DFT results

Pt3La3As4 [I-43d] by MS2 → DOS within ~0.4 eV of E_F 0.774 states/eV per atom
Sn4S3SeTe4 [P3m1] by PBE+D3(BJ) → heat of formation -0.23 eV per atom
Ba3InFeO6 [R-3c] by PBE+U → V/N 16.2 Å³ per atom
SnHfSe4 [P-4m2] by MACE-MPA-0 (machine-learned potential) → V/N 25.7 Å³ per atom
AlCr2VO6 [R3], biaxially strained by +2% in the (0001) plane by PBE (remark: not the ground state) → unit-cell edge length a 5.084 Å, c-axis lattice parameter 13.33 Å, density 4.641 g cm⁻³, ⟨d_NN⟩ 1.962 Å, smallest first-neighbour distance of chromium 1.997 Å, longest Cr bond length in the first coordination shell 2.059 Å
Mg3Sc [Pm-3m] by PBE (remark: doubtful) → avg. Fermi velocity v_F 4.302 10⁵ m/s
hexagonal GeSb2Te4 [R-3m] by rVV10 → Hill shear modulus 22.81 GPa, VRH-averaged elastic modulus E 56.49 GPa, C11 76.36 GPa, C12 18.33 GPa, C13 23.88 GPa
GaAgK2F6 [Fm-3m], at the lattice parameters of K2AgInF6 by HSE06@PBE → computed smallest valence-to-conduction band gap at the same k-point 4.336 eV